Calculations on an atomic F overlayer on the Si-terminated (10-12) facet of TaSi2 (9.8 at./nm² of F) with rev-vdW-DF2 (remark: this method missed its lab check on pure metals; the layer reconstructs the surface, and other reconstructions may be lower; metastable, as a structure with a displaced host atom lies lower) yield an average F adsorption energy referenced to gaseous HF less half a H2 molecule, negative if exothermic of -1.17 eV.
With RPBE on rescaled rev-vdW-DF2 geometries, we obtain for a layer of atomic F on the Si-terminated Mo3Si(110) surface (10.3 F atoms/nm²) (remark: the same calculation in rev-vdW-DF2 missed its lab check on pure metals; metastable, as a structure with another adatom moved lies lower) an average F adsorption energy referenced to gaseous HF less half a H2 molecule, negative if exothermic of -0.73 eV.